First-principles data

Task: estimate the r²SCAN with HSE06 band edges result for an As_Sn center in AgSnO(AsO4) (C2/c) (in equilibrium with the phases into which the crystal would decompose) (remark: further charges may be stable).
Answer: formation energy for EF in the middle of the band gap 0.74 eV

Task: estimate the r²SCAN with HSE06 band edges result for a Tm_Cd center in stannite copper cadmium germanium selenide (I-42m) (in the growth that favours it most).
Answer: formation energy for EF in the middle of the band gap 1.20 eV